DFT results

Crystal	Space group	System	Theory	Result	experimental value
GaO<sub>6</sub>Sr<sub>2</sub>Ta	I4/m	-	r2SCANh	net magnetic moment 0.00 μB/atom	-
CsSnBi	Imm2	-	r2SCAN+rVV10	volume 41.8 Å³/atom	-
BaCuP	P6<sub>3</sub>/mmc	-	r2SCAN+rVV10	shear modulus 42 GPa; Young's modulus 104 GPa	-
CuFe<sub>2</sub>S<sub>4</sub>Tl	P4<sub>1</sub>22	-	a test of r2SCAN+rVV10's magnetic order (no splitting calculated)	mean altermagnetic splitting in HSE06 0.000 eV	-
CoCrF<sub>6</sub>K	F-43m	-	r2SCAN+U	density 3.55 g/cm³; energy above competing phases 14 meV/atom	-
Ni<sub>3</sub>SiZr<sub>2</sub>	P6<sub>3</sub>/mmc	compare: mixture	RPBE	band gap in RPBE 0.00 eV	-
CrO<sub>6</sub>V<sub>2</sub>	P4<sub>2</sub>nm	-	r2SCAN+U	largest atomic moment 2.29 μB; magnetisation 0.53 T; lead of parallel spins over the best other order 5 meV per magnetic atom	-
LaZn<sub>13</sub>	Fm-3c	-	r2SCAN+rVV10	volume 15.4 Å³/atom	-
Mg3Au2Hg	P4/mmm	-	DFT (r2SCAN)	shear modulus 30 GPa; Young's modulus 79 GPa	-
Cu<sub>2</sub>I<sub>6</sub>InNa	C2/m	-	r2SCAN+rVV10	density 5.17 g/cm³; energy above competing phases 29 meV/atom; cohesive energy 2.65 eV/atom	-
Fe<sub>2</sub>Mn<sub>4</sub>O<sub>7</sub>Zn	P-1	-	r2SCAN+U	largest atomic moment 4.23 μB; magnetisation 0.00 T; lead of parallel spins over the best other order -58 meV per magnetic atom	-
Mn<sub>2</sub>Se<sub>3</sub>	R-3m	-	DFT (r2SCAN)	volume 21.6 Å³/atom	-
Li6O3(O2)5	Pm	-	DFT (r2SCAN)	volume 9.6 Å³/atom	-
IrNi<sub>2</sub>W	I4/mmm	-	DFT (r2SCAN)	bulk modulus 298 GPa	-
F<sub>3</sub>OPa	C2/c	-	DFT (r2SCAN)	net magnetic moment 0.00 μB/atom	-
RbCoO2	Cmcm	-	r2SCAN+rVV10	formation energy -1.45 eV/atom	-
Cl<sub>6</sub>Cs<sub>2</sub>IrLi	P-3m1	-	hybrid DFT (HSE06)	calculated least direct gap 3.59 eV	-
F<sub>5</sub>NRb<sub>2</sub>W	I4mm	gap: HSE06, wavelength: 589, thickness: 500	r2SCAN with independent particles and HSE06's gap, at long wavelengths	long-wave refractive index by independent particles 1.56; long-wave birefringence by independent particles 0.179	-
BaSb<sub>2</sub>Sn<sub>2</sub>	R-3m	-	DFT (r2SCAN)	net magnetic moment 0.00 μB/atom	-
ClH<sub>3</sub>LiN	Cmc2<sub>1</sub>	-	r2SCAN+rVV10	density 1.41 g/cm³; energy above competing phases -20 meV/atom; cohesive energy 3.43 eV/atom	-
CsBa2Br5	I4/mcm	-	DD-RSH-CAM with spin-orbit coupling	calculated excess of the least direct gap over the band gap by DD-RSH-CAM 0.15 eV	-
MnNiSb	P6<sub>3</sub>mc	-	DFT (r2SCAN)	formation energy -0.22 eV/atom	-
FLi	Pm-3m	-	DFT (r2SCAN)	formation energy -2.86 eV/atom	FLi (Fm-3m): formation enthalpy -616 kJ/mol (298 K)
CrF<sub>2</sub>	P2<sub>1</sub>/c	-	PBE0	formation energy -2.81 eV/atom	formation enthalpy -181 kcal/mol (single crystal, 298 K)
AsCuEu	I4<sub>1</sub>md	-	DFT (r2SCAN)	bulk modulus 72 GPa	-
F<sub>6</sub>Rb<sub>2</sub>V	I4/mmm	-	DFT (PBE)	net magnetic moment 0.11 μB/atom	-
Fe<sub>2</sub>Hf<sub>3</sub>O<sub>13</sub>Ta<sub>2</sub>	Cm	-	DFT (PBE)	energy above competing phases 77 meV/atom; cohesive energy 6.99 eV/atom	-
TaMnBe	Cmcm	double counting: fixed, kelvin: 600	PBEsol+DMFT at 600 K with a fixed double counting	magnetic ions' share of the states at the poorer edge of the gap by DMFT, taken as 0 if there is no gap or a wide band sets it 0.0 %; mean lasting moment of the Mn atoms by DMFT 0.4 μB	-
HgOTi<sub>3</sub>	Pm-3m	-	DFT (PBEsol)	formation energy -1.24 eV/atom	-
Cs<sub>5</sub>GdO<sub>4</sub>	I-4	-	DFT (PBE)	density 4.90 g/cm³; energy above competing phases 18 meV/atom; cohesive energy 3.57 eV/atom	-
Hg<sub>2</sub>LiO<sub>2</sub>	C2/m	-	hybrid DFT (HSE06)	calculated band gap 1.98 eV	-
BaMnSn	P4/nmm	-	DFT (r2SCAN)	formation energy -0.54 eV/atom	-